{"formula": "Rb4CuZn3F12", "sg": "#139", "xc": "r²SCAN+U", "average QTAIM atomic volume of Rb [Å3]": 21.4, "average QTAIM atomic volume of Cu [Å3]": 8.8, "average QTAIM atomic volume of Zn [Å3]": 8.6, "average QTAIM atomic volume of F [Å3]": 13.1}
{"formula": "Nb2Cr3Ru", "sg": "#194", "xc": "r2SCAN", "average QTAIM atomic volume of Nb [Å3]": 15.1, "average QTAIM atomic volume of Cr [Å3]": 12.6, "average QTAIM atomic volume of Ru [Å3]": 19.1}
{"formula": "La3IrAs", "sg": "Cmcm", "xc": "r²SCAN+rVV10", "average QTAIM atomic volume of La [Å3]": 25.8, "average QTAIM atomic volume of Ir [Å3]": 33.6, "average QTAIM atomic volume of As [Å3]": 34.9}
{"formula": "Sr2NiCuGa2", "sg": "#72", "xc": "r2SCAN", "average QTAIM atomic volume of Sr [Å3]": 22.9, "average QTAIM atomic volume of Ni [Å3]": 17.3, "average QTAIM atomic volume of Cu [Å3]": 17.5, "average QTAIM atomic volume of Ga [Å3]": 29.5}
{"formula": "Sr2FeCuSn4", "sg": "#38", "xc": "r2SCAN", "average QTAIM atomic volume of Sr [Å3]": 20.5, "average QTAIM atomic volume of Fe [Å3]": 18.4, "average QTAIM atomic volume of Cu [Å3]": 18.7, "average QTAIM atomic volume of Sn [Å3]": 32.2}
{"formula": "Ca2TiVO6", "sg": "#14", "xc": "r²SCAN+U", "average QTAIM atomic volume of Ca [Å3]": 11.2, "average QTAIM atomic volume of Ti [Å3]": 6.7, "average QTAIM atomic volume of V [Å3]": 6.7, "average QTAIM atomic volume of O [Å3]": 12.3}
{"formula": "La5Sn3N", "sg": "C2/m", "xc": "r2SCAN", "average QTAIM atomic volume of La [Å3]": 24.7, "average QTAIM atomic volume of Sn [Å3]": 42.2, "average QTAIM atomic volume of N [Å3]": 17.0}
{"formula": "FrGeAt3", "sg": "#160", "xc": "r²SCAN+rVV10", "average QTAIM atomic volume of Fr [Å3]": 47.7, "average QTAIM atomic volume of Ge [Å3]": 21.2, "average QTAIM atomic volume of At [Å3]": 53.1}
{"formula": "Fr3LuF6", "sg": "#87", "xc": "r2SCAN", "average QTAIM atomic volume of Fr [Å3]": 41.2, "average QTAIM atomic volume of Lu [Å3]": 11.8, "average QTAIM atomic volume of F [Å3]": 18.0}
{"formula": "BaAu6Si2", "sg": "#123", "xc": "r2SCAN", "average QTAIM atomic volume of Ba [Å3]": 27.6, "average QTAIM atomic volume of Au [Å3]": 26.4, "average QTAIM atomic volume of Si [Å3]": 11.5}
{"formula": "LaMnNi2", "sg": "R-3m", "xc": "r2SCAN", "average QTAIM atomic volume of La [Å3]": 23.1, "average QTAIM atomic volume of Mn [Å3]": 15.6, "average QTAIM atomic volume of Ni [Å3]": 17.6}
{"formula": "ScHf5Co6", "sg": "#71", "xc": "r2SCAN", "average QTAIM atomic volume of Sc [Å3]": 10.5, "average QTAIM atomic volume of Hf [Å3]": 14.2, "average QTAIM atomic volume of Co [Å3]": 18.1}
{"formula": "Rb3Ba2NpS6", "sg": "#12", "xc": "r²SCAN+rVV10", "average QTAIM atomic volume of Rb [Å3]": 29.5, "average QTAIM atomic volume of Ba [Å3]": 27.7, "average QTAIM atomic volume of Np [Å3]": 18.5, "average QTAIM atomic volume of S [Å3]": 35.9}
{"formula": "AuGaCl5", "sg": "C2/c", "xc": "r²SCAN+rVV10", "average QTAIM atomic volume of Au [Å3]": 22.4, "average QTAIM atomic volume of Ga [Å3]": 11.2, "average QTAIM atomic volume of Cl [Å3]": 30.2}
{"formula": "SrMn2PN2", "sg": "#4", "xc": "r2SCAN", "average QTAIM atomic volume of Sr [Å3]": 19.6, "average QTAIM atomic volume of Mn [Å3]": 10.4, "average QTAIM atomic volume of P [Å3]": 28.6, "average QTAIM atomic volume of N [Å3]": 18.4}
{"formula": "KInSnCl6", "sg": "P312", "xc": "r²SCAN+rVV10", "average QTAIM atomic volume of K [Å3]": 21.9, "average QTAIM atomic volume of In [Å3]": 13.6, "average QTAIM atomic volume of Sn [Å3]": 22.8, "average QTAIM atomic volume of Cl [Å3]": 34.5}
{"formula": "Ga2Al5", "sg": "#166", "xc": "r2SCAN", "average QTAIM atomic volume of Ga [Å3]": 18.7, "average QTAIM atomic volume of Al [Å3]": 15.9}
{"formula": "Th2Ge", "sg": "#140", "xc": "r2SCAN", "average QTAIM atomic volume of Th [Å3]": 29.5, "average QTAIM atomic volume of Ge [Å3]": 25.0}
{"formula": "K2Si2S5", "sg": "#15", "xc": "r²SCAN+rVV10", "average QTAIM atomic volume of K [Å3]": 21.5, "average QTAIM atomic volume of Si [Å3]": 5.7, "average QTAIM atomic volume of S [Å3]": 34.8}
{"formula": "SrGe2F11", "sg": "#46", "xc": "r2SCAN", "average QTAIM atomic volume of Sr [Å3]": 17.1, "average QTAIM atomic volume of Ge [Å3]": 5.9, "average QTAIM atomic volume of F [Å3]": 15.2}
{"formula": "La2MnIr3", "sg": "#166", "xc": "r2SCAN", "average QTAIM atomic volume of La [Å3]": 19.2, "average QTAIM atomic volume of Mn [Å3]": 12.0, "average QTAIM atomic volume of Ir [Å3]": 21.4}
{"formula": "Li2Sn5Cl12", "sg": "#12", "xc": "r²SCAN+rVV10", "average QTAIM atomic volume of Li [Å3]": 3.6, "average QTAIM atomic volume of Sn [Å3]": 23.1, "average QTAIM atomic volume of Cl [Å3]": 31.2}
{"formula": "BaNd2NiO5", "sg": "Immm", "xc": "r²SCAN+U", "average QTAIM atomic volume of Ba [Å3]": 24.0, "average QTAIM atomic volume of Nd [Å3]": 16.3, "average QTAIM atomic volume of Ni [Å3]": 8.8, "average QTAIM atomic volume of O [Å3]": 13.7}
{"formula": "CaYAgSe3", "sg": "#11", "xc": "r²SCAN+rVV10", "average QTAIM atomic volume of Ag [Å3]": 19.1, "average QTAIM atomic volume of Ca [Å3]": 14.4, "average QTAIM atomic volume of Y [Å3]": 14.9, "average QTAIM atomic volume of Se [Å3]": 32.9}
{"formula": "BaRhZn", "sg": "#187", "xc": "r2SCAN", "average QTAIM atomic volume of Ba [Å3]": 27.4, "average QTAIM atomic volume of Rh [Å3]": 28.5, "average QTAIM atomic volume of Zn [Å3]": 20.2}
{"formula": "Ca2Au9Bi", "sg": "R-3m", "xc": "r2SCAN", "average QTAIM atomic volume of Ca [Å3]": 13.9, "average QTAIM atomic volume of Au [Å3]": 21.6, "average QTAIM atomic volume of Bi [Å3]": 28.1}
{"formula": "Y4PTe2S", "sg": "#10", "xc": "r²SCAN+rVV10", "average QTAIM atomic volume of Y [Å3]": 16.1, "average QTAIM atomic volume of P [Å3]": 31.1, "average QTAIM atomic volume of Te [Å3]": 39.0, "average QTAIM atomic volume of S [Å3]": 28.3}
{"formula": "Sc4Ru2PtIn", "sg": "#166", "xc": "r2SCAN", "average QTAIM atomic volume of Sc [Å3]": 10.5, "average QTAIM atomic volume of Ru [Å3]": 25.3, "average QTAIM atomic volume of Pt [Å3]": 26.4, "average QTAIM atomic volume of In [Å3]": 24.0}
{"formula": "NaCuCrS3", "sg": "#11", "xc": "r2SCAN", "average QTAIM atomic volume of Na [Å3]": 9.7, "average QTAIM atomic volume of Cu [Å3]": 11.4, "average QTAIM atomic volume of Cr [Å3]": 9.5, "average QTAIM atomic volume of S [Å3]": 26.3}
{"formula": "ZrFe4Ge6", "sg": "#121", "xc": "r2SCAN", "average QTAIM atomic volume of Zr [Å3]": 14.7, "average QTAIM atomic volume of Fe [Å3]": 11.9, "average QTAIM atomic volume of Ge [Å3]": 16.7}
{"formula": "L21 Ni2HfSn", "xc": "r2SCAN", "average QTAIM atomic volume of Ni [Å3]": 14.2, "average QTAIM atomic volume of Hf [Å3]": 13.3, "average QTAIM atomic volume of Sn [Å3]": 18.6}
{"formula": "K6Ti2OS6", "sg": "#14", "xc": "r²SCAN+rVV10", "average QTAIM atomic volume of K [Å3]": 22.4, "average QTAIM atomic volume of Ti [Å3]": 9.8, "average QTAIM atomic volume of O [Å3]": 17.9, "average QTAIM atomic volume of S [Å3]": 40.4}